Calculated properties

Calculations on trigonal PtTeSe (No. 156) with r2SCAN+rVV10 yield an energy of formation of -0.42 eV per atom.
Calculations on Ca7Mg5Te4O24 (R3) with r2SCAN meta-GGA (remark: without LO-TO splitting) yield a top optical phonon of 781 cm⁻¹.
With crystal optics for second-harmonic generation (r2SCAN's bands, shifted to HSE06's gap), we obtain for Ca2BeSi3N6 (P1) (wavelength: 1064) a walk-off of the best phase-matched direction at 1064 nm of 0.5 degrees, a birefringence at 1064 nm of 0.054 and a shortest phase-matched harmonic of 450 nm.
Calculations on TaReC2 (P-6m2) with r2SCAN meta-GGA yield a net moment of 0.00 μB per atom.